DFT-HSE06 predicts that N on O's site next to interstitial Cu in alpha-quartz SiO2 (P3221) (charge +2, spin 1, about C1 symmetry, nucleus: Cu with 1 N at 1.85 Å and 2 O at 1.91 to 2.21 Å, part of the defect, 1.85 Å from the atom with the most spin) (remark: transition-metal guests' couplings missed their lab check; much of the isotropic part may be the PAW potential's error; the orbital term is left out, and may be large) has an isotropic hyperfine coupling constant a_iso for ⁶³Cu of 245 MHz.
PBEsol on HSE06 geometries gives a Cu_Si center in elemental silicon (charge +1, spin 1, about C3v symmetry, nucleus: Cu with 4 Si at 2.35 to 2.42 Å, part of the defect and with the most spin) (remark: transition-metal guests' couplings missed their lab check; the ground state is unsure; much of the isotropic part may be the PAW potential's error; the orbital term is left out, and may be large) an isotropic hyperfine coupling constant a_iso for ⁶³Cu of -16.0 MHz.